Simulation summary

DFT-HSE06 predicts that Br1 Cs4 H1 Te1 [I4mm] has a theoretical electronic band gap of 2.76 eV.
DFT-r2SCAN predicts that B3 Ba1 Cs1 H12 [P2_12_12] has a minimum B–H interatomic distance of 1.21 Å, a minimum Ba–H interatomic distance of 2.63 Å and a minimum Cs–H interatomic distance of 3.05 Å.
DFT-r2SCAN gives Ca6 Cu1 In5 [Cmmm] an average volume of calcium atoms by Bader partitioning of 15.5 Å^3, an average volume of copper atoms by Bader partitioning of 32.7 Å^3 and an average volume of indium atoms by Bader partitioning of 40.5 Å^3.
DFT-r2SCAN predicts that Co1 In1 Mn2 [Imm2] (remark: metallic, and in good metals electrons carry most of the heat) has an electronic contribution to the thermal conductivity (WF law, PBEsol, 300 K) of 7.5 W/mK, a K/G of 1.65, a longitudinal elastic wave velocity (vl) of 4.80 km s⁻¹, a transverse sound velocity of 2.78 km s⁻¹, an average sound velocity of 3.08 km s⁻¹, a Debye temperature of 371 K and a theoretical minimum κL of 0.94 W/mK.
r²SCAN+rVV10 gives C14H13N5O2S [P-1] an electron effective mass m* of 9.10 m0.
r²SCAN+rVV10 predicts that Br9 Cs3 Er2 [R-3c] has a B0 of 16 GPa.
DFT-r2SCAN predicts that As1 C2 S3 Sc6 [C2/m] has a real part of the dielectric constant at a wavelength of 633 nm of 13 and an imaginary part of the relative permittivity at 633 nm of 7.2.
DFT-r2SCAN gives CaPdBi [Pnma] an intraband plasma frequency of 3.56 eV, a vF,rms of 4.91 ×10⁵ m/s, a λ × ρ0 of 20.3 ×10⁻¹⁶ Ω m², a lowest Drude plasma frequency of 3.10 eV, a maximum plasma energy ħω_p of 4.20 eV and a product of resistivity and electron mean free path along the most favourable axis of 14.3 ×10⁻¹⁶ Ω m².